DFT results

DFT (r2SCAN) predicts that As4BeSn2Zn (I-4) has a maximum longitudinal piezoelectric coefficient e33* of 0.09 C/m2, a largest longitudinal piezoelectric charge coefficient of 0.9 pC/N, a maximum shear piezoelectric coefficient d of 1.6 pC/N, an absolute hydrostatic piezoelectric constant dh of 0.0 pC/N, a piezoelectric voltage constant g33 maximized over crystal orientation of 6.9 mV m/N and a square of the maximum thickness-mode electromechanical coupling factor of 0.0 %.